Simulation summary

With r2SCAN+rVV10, we obtain for TiOBrF(010) surface in Cmcm, orthorhombic an ionization potential of 7.45 eV.
With r2SCAN+rVV10, we obtain for AuIr9Zr8Sc2Sb10(010) surface in Cm, monoclinic an ionization potential of 4.18 eV.
Calculations on P2O5(10-1) surface in C2/c, monoclinic with GGA-PBEsol yield an ionization potential of 8.29 eV.
Calculations on a (103)-oriented surface of strontium zinc antimonide (SrZn2Sb2) in I4/mmm, tetragonal with r2SCAN+rVV10 yield an ionization potential of 3.86 eV.
Calculations on a (010)-oriented surface of potassium sodium indium oxide (KNa9In2O8) in Pnma, orthorhombic with r²SCAN yield an ionization potential of 3.40 eV.
Calculations on a (11-20)-oriented surface of silver bismuth oxide (Ag3BiO3) in R3c, rhombohedral with r2SCAN+rVV10 yield an ionization potential of 5.40 eV.
With r²SCAN, we obtain for a (001)-oriented surface of strontium gadolinium oxide (SrGd2O4) in Pnma, orthorhombic an ionization potential of 5.10 eV.
With r2SCAN+rVV10, we obtain for a (100)-oriented surface of Rb-K-Pt compound RbKPt in Pnma, orthorhombic an ionization potential of 2.36 eV.
With r²SCAN, we obtain for the (111) surface of NaBa4Ge2ON5 in P-1 an ionization potential of 2.18 eV.
Calculations on a (01-12)-oriented surface of magnesium mercury sulfide (MgHgS2) in R-3m, rhombohedral with r²SCAN yield an ionization potential of 6.04 eV.
Calculations on a (001)-oriented surface of zinc beryllium aluminum oxide (Zn3BeAl8O16) in P-4m2, tetragonal with r²SCAN yield an ionization potential of 6.30 eV.
Calculations on the (111) surface of Ba2Ge in Fm-3m with r²SCAN yield an ionization potential of 1.96 eV.
With r²SCAN, we obtain for a (110)-oriented surface of cesium gallium antimonide (Cs3GaSb2) in Immm, orthorhombic an ionization potential of 2.19 eV.
With r2SCAN+rVV10, we obtain for a (001)-oriented surface of thallium zinc telluride (Tl2Zn3Te4) in Ibam, orthorhombic an ionization potential of 4.26 eV.
With r²SCAN, we obtain for a (01-18)-oriented surface of lithium tantalum oxide (LiTaO3) in R-3c, rhombohedral an ionization potential of 6.73 eV.
Calculations on NbScCa2Si2O10(110) surface in P-1, triclinic with r²SCAN yield an ionization potential of 6.65 eV.
With r²SCAN, we obtain for a (211)-oriented surface of lanthanum aluminum tin oxide (LaAl3Sn2O8) in Pn-3m, cubic an ionization potential of 4.45 eV.
With r²SCAN, we obtain for the (210) surface of La2BeSiO6 in Fm-3m an ionization potential of 5.42 eV.
Calculations on Al3Cs3OSe5(100) surface in P-1, triclinic with r²SCAN yield an ionization potential of 4.27 eV.
Calculations on TiGe3O8(001) surface in Immm, orthorhombic with r²SCAN yield an ionization potential of 8.10 eV.
Calculations on a (010)-oriented surface of strontium lead titanium oxide (Sr2PbTiO6) in P21/c, monoclinic with r²SCAN yield an ionization potential of 6.32 eV.
With r²SCAN, we obtain for a (110)-oriented surface of lanthanum aluminum telluride (La3AlTe6) in Cmc21, orthorhombic an ionization potential of 4.60 eV.
With r²SCAN, we obtain for a (10-4)-oriented surface of mercury vanadium oxide (Hg3V2O6) in P21/c, monoclinic an ionization potential of 7.09 eV.
With r²SCAN, we obtain for V2NbBi2Cs3O12(010) surface in C2/c, monoclinic an ionization potential of 5.11 eV.
With r²SCAN, we obtain for a (010)-oriented surface of hafnium tin oxide (HfSnO4) in Pmc21, orthorhombic an ionization potential of 7.85 eV.
With r²SCAN, we obtain for a (110)-oriented surface of bismuth niobium oxide (BiNbO4) in C2/c, monoclinic an ionization potential of 6.11 eV.
With r²SCAN, we obtain for the (011) surface of BaBi4Sn4O15 in Cmc21 an ionization potential of 6.24 eV.
Calculations on the (100) surface of CsRbZrTe3 in P21/c with r²SCAN yield an ionization potential of 3.74 eV.
Calculations on AcLaO2Te(131) surface in Cmcm, orthorhombic with r2SCAN+rVV10 yield an ionization potential of 3.64 eV.
With r2SCAN+rVV10, we obtain for CsNaY3O2F9(100) surface in Ama2, orthorhombic an ionization potential of 6.06 eV.
With r²SCAN, we obtain for Ta2BeSiO8(100) surface in I-4m2, tetragonal an ionization potential of 7.78 eV.
Calculations on the (001) surface of Ca2SnO4 in Pbca with r²SCAN yield an ionization potential of 4.77 eV.